Calculated properties

With DFT-PBEsol, we obtain for ordered Cd$_{0.5}$Zn$_{0.5}$Te (No. 160) (under biaxial strain of -2.25% in the (0001) plane) an energy relative to the unstrained cell of 7.911 meV/atom and a mean in-plane stress, positive in tension of -1.839 GPa.

With DFT-PBEsol, we obtain for CdZnSnO4 (Imma) (-4.5% uniaxial strain along [100], other dimensions held) a uniaxial stress, positive in tension of -8.859 GPa.

Calculations on EuSrAsI (R3m) (+4.5% shear strain between [1-100] and [0001]) with WC yield a magnetic moment of 1.7 μB per atom.

With DFT-PBEsol, we obtain for CoMn (No. 221) (under biaxial strain of -3% in the (111) plane) a density of states within about 0.2 eV of the Fermi level of 0.913 states/eV per atom, a mean Fermi velocity of 3.006 10⁵ m/s, a spin polarisation near the Fermi level of 78.92 %, a largest spin moment on one atom of 2.665 μB, an energy relative to the unstrained cell of 30.11 meV/atom and a mean in-plane stress, positive in tension of -15.03 GPa.

With SevenNet-l3i5 (machine-learned potential), we obtain for ordered HfVSi$_{1.5}$Ge$_{0.5}$ (No. 6) a volume of 16 Å³ per atom.

Calculations on BaPtPb (P-6m2) with DFT-PBE yield a formation energy of -0.6 eV per atom.

Calculations on L12 NiFe$_{3}$ with DFT-PBEsol yield a formation energy of 0.1 eV per atom.

Calculations on Ge$_{2}$Sc$_{2}$Se$_{5}$ (No. 164) with r²SCAN+rVV10 yield a hole mass (harmonic mean over directions) of 0.470 m_e.